## ScInCrF6 (space group C2)
HSE06 hybrid DFT results
ΔEf: -3.13 eV/atom

## In3Al2NP4 (space group Cm)
DFT-LDA results
remark: doubtful: it includes the strain energy of another functional's geometry
ΔEf: -0.38 eV/atom

## Mg4TaNbO9 (space group P3c1)
SCAN results
remark: doubtful: it includes the strain energy of another functional's geometry
ΔEf: -3.13 eV/atom

## Ca6Sc2N2BiSb3 (space group C2)
DFT (PBEsol) results
ΔEf: -1.21 eV/atom

## RbAgZnS2 (space group Cmme)
r2SCAN meta-GGA results
ΔEf: -0.90 eV/atom

## CaPd3Au2 (space group P6/mmm)
r2SCAN meta-GGA results
ΔEf: -0.49 eV/atom

## indium oxide (In2O3) (space group C2/m)
DFT-LDA results
remark: doubtful: it includes the strain energy of another functional's geometry
ΔEf: -1.86 eV/atom
measured: In2O3 (Ia-3): formation enthalpy = -221.3 kcal/mol (298 K)

## Mg2Al3B10 (space group P6/mmm)
DFT (PBEsol) results
ΔEf: -0.15 eV/atom

## Hf4C2AsS (space group P-6m2)
SevenNet-l3i5 (machine-learned potential) results
ΔEf: -1.19 eV/atom

## Zr3Fe2Rh (space group P4/mmm)
SevenNet-l3i5 (machine-learned potential) results
ΔEf: -0.42 eV/atom

## cubic double perovskite Cs2KInCl6
DFT (PBEsol) results
ΔEf: -1.75 eV/atom

## dittmarite-type KH2NiPO5
DFT (PBEsol) results
ΔEf: -1.65 eV/atom

## Ru4SbAs3S4 (space group P1)
PET-OMAD-S (machine-learned potential) results
ΔEf: -0.51 eV/atom

## Hf3Ti4N7 (space group R-3m)
DFT (PBEsol) results
ΔEf: -1.87 eV/atom

## Cu4Si2Te5Se (space group P1)
PET-OMAD-S (machine-learned potential) results
ΔEf: -0.05 eV/atom

## Ru4IrRhCo8 (space group Pm)
r2SCAN meta-GGA results
remark: doubtful: it includes the strain energy of another functional's geometry
ΔEf: 0.16 eV/atom

## Sc2GaAlN4 (space group C2/m)
r2SCAN+SOC results
remark: doubtful: it includes the strain energy of another functional's geometry
ΔEf: -1.44 eV/atom

## Sc2CF2 (space group P-3m1), nanosheet, 1L nanosheet
vdW-DF3-opt1 results
ΔEf: -2.57 eV/atom

## TaNb3As2P2 (space group Cm)
r2SCAN meta-GGA results
ΔEf: -0.91 eV/atom

## NaLiRu2O4 (space group Fdd2)
OFR2 results
remark: doubtful: it includes the strain energy of another functional's geometry
ΔEf: -1.17 eV/atom

## MnFePt2Ni7 (space group Cm)
MACE-MPA-0 (machine-learned potential) results
ΔEf: -0.08 eV/atom

## ScPdSi (space group Pnma)
HSE06 hybrid DFT results
remark: doubtful: it includes the strain energy of another functional's geometry
ΔEf: -1.11 eV/atom

## CdSnWO6 (space group P42nm)
DFT (PBEsol) results
ΔEf: -1.77 eV/atom

## Tl2Pd3Se4 (space group Fmmm)
DFT (PBEsol) results
ΔEf: -0.34 eV/atom